rhombohedral ZrNb3Ru [R3m, #160]; PBEsol; computed band gap 0.00 eV
RbNaTlBi, film, in (11-20) orientation,, approximately 11 Å thick, indexed in the ordered unit cell, with Li on the outermost Na sites; PBEsol; computed band gap 0.68 eV
(1 0 0)-oriented monoclinic Ag2Ga2SSe3 surface [C2, #5], film thickness 10.9 Å; rev-vdW-DF2; computed band gap 1.25 eV
(1 0 0)-oriented tetragonal FrNaH2 surface [P4/nmm, #129], film thickness 18.0 Å; HISS; computed band gap 3.67 eV
(0 0 1)-oriented tetragonal MnCo4Ge6 surface [I-42m, #121], film thickness 8.5 Å; PBEsol+DMFT; computed band gap 0.00 eV
triclinic MgBi2F12 [P-1, #2], 2D form, thickness 1 layer; r2SCAN+D3(BJ); computed band gap 3.51 eV
orthorhombic Li2BaP2 [Fmmm, #69]; r2SCAN; computed band gap 0.50 eV
(0 1 0)-oriented monoclinic CaZnAs surface [C2/m, #12], film thickness 4.2 Å; HSE12s; computed band gap 0.66 eV